At the r2SCAN+rVV10 on rescaled rev-vdW-DF2 geometries level, outward diffusion of H at the Nb(110) surface (1.6 H atoms/nm², from its most stable site up to 2.15 Å deep to that on the surface) shows an overall energy barrier without zero-point correction of 0.22 eV. According to r2SCAN ΔSCF on r2SCAN+rVV10 geometries, a C atom (in C4F5; bonded to 2 C, and to Ni of the surface) of reacted hexafluorobutadiene (split into C4F5 (on Ni and Si) and F (on Si)) on bare, unpassivated NiSi(010) (space group No. 62, Pnma setting, b shortest) (coverage 0.89 × 10¹⁴ cm⁻²) (remark: not checked against measurements; the thin slab distorts; the surface is metastable, as it has a lower form; other products may be lower) has a core-level C 1s binding-energy shift (relative to C bonded to 2 C and F in gaseous C4F6, after adding the adsorbate-free surface's work function) of -6.35 eV, an initial-state part of the C 1s shift (relative to C bonded to 2 C and F in gaseous C4F6, after adding the adsorbate-free surface's work function) of -3.02 eV and a final-state (screening) part of the C 1s shift (relative to C bonded to 2 C and F in gaseous C4F6, after adding the adsorbate-free surface's work function) of -3.33 eV. At the optB88-vdW//rev-vdW-DF2 level, Si2(a) → 2 Si(a) over Ru(0001) (remark: the same calculation in rev-vdW-DF2 missed its lab check; an adsorbate's atoms are at most weakly bonded to each other) shows a reaction barrier measured from the adsorbed reactant of 0.19 eV. At the r2SCAN+rVV10 level, the reaction Hf(NEtMe)4 → C12H31HfN4* + H* (by C-H scission; Hf(NEtMe)4 = tetrakis(ethylmethylamido)hafnium) at a full inhibitor layer of ethanol (bound by EtOH → C2H5O* + ½ H2; 4.7 per nm²), less one molecule per cell, on clean Cu(111) surface (A = 1.48 nm² per cell) (remark: not checked against measurements; a product has no bond to the surface, and might desorb) shows an E(adsorbed products) − E(separated reactants) of 0.08 eV. According to r2SCAN, an O atom (bonded to 1 In, 2 Ga and 1 Zn; 3.86 Å from the defect) at interstitial H (charge -1; as a hydroxyl; nearest metals Ga at 2.4 Å, In at 2.5 Å, In at 2.6 Å, In at 2.8 Å and Ga at 3.0 Å) in amorphous InGaZnO4 of low density (4.75 g/cm³) (remark: not checked against measurements; a learned potential made the glass; it may ionize in a larger cell; metals trap two of the electrons, and in HSE06 such forms are almost never as stable as charge +1; without the cell's charged background, about 0.2 eV higher per unit of positive charge; with the core hole its sign may differ) has an O 1s BE shift (initial state only) vs. mean O BE of the defect-free film of 0.25 eV and a change in the atom's initial-state O 1s binding energy on introducing the defect of -0.30 eV. At the rev-vdW-DF2//r2SCAN+rVV10 level, MoCl5 adsorbed on a full inhibitor layer of bis(dimethylamino)dimethylsilane (bound by SiMe2(NMe2)2 → SiC4H12N* + C2H6N*; 1.1 per nm²) on clean TiN (100) facet (A = 1.78 nm² per cell) (remark: not checked against measurements) shows a molecular E_ads, negative for exothermic adsorption of -3.52 eV. According to HSE06 ΔSCF on r2SCAN+rVV10 geometries, an S atom (in SH; bonded to H, and to Ga of the surface) of reacted H2S (split into SH (on Ga) and H (on N)) on clean (10-10)-oriented GaN surface (coverage 1.01 × 10¹⁴ cm⁻²) (remark: its lab check passed, but had no case like this; other products may be lower) has a S 2p3/2 core ionization energy (relative to the vacuum level of the surface with no adsorbate, calibrated using one experimental peak) of 166.94 eV. At the RPBE level, GaAs [#216] (biaxial tension, εxx = εyy, σzz = 0, z ⊥ (111)) (remark: not checked against measurements) shows an ideal biaxial tensile strength σid (first peak in true stress) of 9.68 GPa and a biaxial engineering strain at peak stress of 20 %. At the PBEsol on HSE06 geometries level, P on N's site in β-Si3N4 [P63/m] (charge -1, spin 1/2, on the N site with 3 Si at a mean 1.74 Å, about C1 symmetry, nucleus: Si with 4 N at 1.72 to 1.80 Å and 1 Si at 2.45 Å, 2.45 Å from the atom with the most spin) (remark: this charge is never the stable one; the isotropic part lacks core polarization) shows a ²⁹Si Fermi contact term of -40.1 MHz and an anisotropic part b of the silicon-29 hyperfine interaction (where A∥ = a + 2b) of -16.6 MHz. At the transition-state theory on rev-vdW-DF2//r2SCAN+rVV10 level, the reaction Si2H6(g) → Si2H5* + H* (dissociative adsorption) at the two atoms of the upper terrace's last dimer (bare Si and bare Si) on clean Si(001)-2×1 with rebonded SB steps (4.73 nm² cell) (remark: r2SCAN+rVV10 missed its lab check on barriers; the steps were kept buckled, though a level form with spins is lower in some methods) shows a log10 of the rate coefficient in s⁻¹ for crossing the barrier out of the adsorbed state at 800 °C of 10.0 and a log10 of the rate coefficient in s⁻¹ for crossing the barrier out of the adsorbed state at 1000 °C of 10.3. At the PBEsol on r2SCAN geometries level, an interstitial Mo in organosilicate glass (SiCOH) where methyl groups number one-third of the Si atoms (q = +2 e, Fermi level in mid-gap, arithmetic mean over the global-minimum sites of the cells) (remark: not checked against measurements; the glass is a bond-switching model) shows a heat of solution relative to bulk Mo of 6.51 eV and a solution energy relative to a free Mo atom of -0.61 eV. According to a collision-limit estimate on PBE0-D3(BJ), the gas-phase reaction GaH2(OMe) → GaH2 + OMe (remark: not checked against measurements) has an upper-bound log10 k(p→∞) at 200 °C, with k in s⁻¹ of -22.9, an upper-bound log10 k(p→∞) at 300 °C, with k in s⁻¹ of -15.8 and an upper-bound log10 k(p→∞) at 400 °C, with k in s⁻¹ of -10.8. At the rev-vdW-DF2 level, atomic H adsorbed on Mo(110) precovered with 8.0 Cl per nm² (1.12 nm² cell) shows a smallest bond length between H of the adsorbate and Mo of the surface of 1.90 Å. According to optB88-vdW//r2SCAN+rVV10, the reaction Hf(MeCp)2Me2 → HfC13H15* + H* + H* + CH3* (in which further bonds part too; Hf(MeCp)2Me2 = dimethylbis(methylcyclopentadienyl)hafnium) on clean W(110) surface (A = 1.13 nm² per cell) (remark: r2SCAN+rVV10 missed its lab check on barriers; a higher saddle may lie on the way; crowded by its periodic images; other bonds change too) has an apparent activation energy relative to the separated reactants of -1.66 eV. At the PBEsol level, a Ni interstitial defect in cubic diamond (C) (neutral charge state) (remark: from a small supercell, whose images affect the defect strongly) shows a Ni–C distance to the 3 nearest C neighbors of 1.72 Å, a Ni–C bond-stretching stiffness for each of the 3 C atoms closest to Ni of 26.3 eV/Å², a nickel–carbon separation for the 4th to 6th closest neighbouring carbon atoms of 1.77 Å and a bond-stretching force constant k between Ni and its 4th through 6th closest C atoms of 20.9 eV/Å². According to RPBE//rev-vdW-DF2, SiBr(a) → Br(a) + Si(a) on the Mo3Si(110) surface terminated by Si (remark: the saddle is mainly another motion than the bond's breaking) has a reaction barrier measured from the adsorbed reactant of 0.42 eV. According to optB88-vdW//r2SCAN+rVV10, the reaction [C5H13O2Si]* + Ru(tmm)(CO)3 → [C5H13O2Si]Ru(tmm)(CO)2* + CO (Ru(tmm)(CO)3 = tricarbonyl(trimethylenemethane)ruthenium) at a full inhibitor layer of trimethoxy(propyl)silane (bound by Si(nPr)(OMe)3 + H* → SiC5H13O2* + CH4O; 2.8 per nm²) on amorphous SiO2 with 4.1 OH per nm² (1.45 nm² cell) (remark: not checked against measurements; one patch of a glass that a learned potential made; the separated products may be too high; the slab has a lower form) has an overall reaction energy, separated reactants to separated products of 1.12 eV. At the scalar-relativistic PBE0 level, the germanium–lanthanum neutral-atom pair in isolation (lowest-energy state found, with respect to the isolated atoms) (remark: not checked against measurements) shows an E_int at R = 1.3 Å of 60.45 eV, an E_int at R = 1.4 Å of 40.23 eV, an E_int at R = 1.5 Å of 26.23 eV, an E_int at R = 1.6 Å of 16.62 eV, an E_int at R = 1.8 Å of 5.610 eV and an E_int at R = 2 Å of 0.483 eV. At the HSE06//r2SCAN+rVV10 level, a previously adsorbate-free noncrystalline HfO2 surface in which 5.0 oxygen atoms per nm² have been exchanged for sulfur (surface area of 1.20 nm² per cell) (remark: a rebuilt layer, which a real surface needn't reach; one patch of a glass that a learned potential made) shows a VBM of the upper half of the slab vs. vacuum of -7.53 eV and a conduction band edge of the slab's upper half on the absolute (vacuum) scale of -3.40 eV. According to ωB97X-D3(BJ), gaseous Al(vinyl)⁺ (doublet, cation of: vinylaluminium) has a zero-point vibrational energy (ZPVE) of 1.115 eV, a lowest harmonic frequency of 206 cm-1 and a largest harmonic wavenumber of 3226 cm-1. According to RPBE, alpha-Ta (remark: not checked against measurements) has a specific Sharvin conductance, (001) plane of 1.74 ×10¹⁵ S/m², a specific Sharvin conductance, (110) plane of 1.69 ×10¹⁵ S/m², a specific Sharvin conductance, (111) plane of 1.69 ×10¹⁵ S/m² and a direction-averaged specific Sharvin conductance of 1.71 ×10¹⁵ S/m². According to DD-RSH-CAM, a H interstitial defect in GeSi3 [#115] (chemically ordered alloy) (remark: a lower state may be missing; this method missed its lab check) has a (+/−) level relative to the valence band maximum of 0.53 eV and a (+/−) level's depth below the conduction band minimum of 0.37 eV. According to binary-encounter-Bethe (BEB) theory on Hartree-Fock orbitals with an ωB97M-V threshold, gaseous Ru(CO)(NH3) (name: ammine(carbonyl)ruthenium) (remark: not checked against measurements; Hartree-Fock's electronic state may differ from DFT's) has a Maxwellian electron-impact ionization rate coefficient at Te = 2 eV of 1.2e-15 m³/s, a Maxwellian electron-impact ionization rate coefficient at Te = 3 eV of 6.1e-15 m³/s, a Maxwellian electron-impact ionization rate coefficient at Te = 5 eV of 2.7e-14 m³/s and a Maxwellian electron-impact ionization rate coefficient at Te = 10 eV of 1.1e-13 m³/s. According to r2SCAN, near-interfacial V_O defect with one F atom added, a-HfO2 on a-SiO2 (z = 1.2 Å into amorphous HfO2, with z = 0 at interface 1) (remark: one site in one model; a nearby site is lower; a lower state of another sort isn't counted; a lower structure may be missing; includes a wider rearrangement of the stack; not checked against measurements) has a passivation reaction energy referenced to F2 molecules, with the Fermi level at mid-gap of amorphous HfO2 (negative = exothermic) of -5.35 eV and a ΔE of the reaction defect + HF → passivated defect + 1/2 H2 at EF = midgap of amorphous HfO2 (ΔE < 0 exothermic) of -2.53 eV.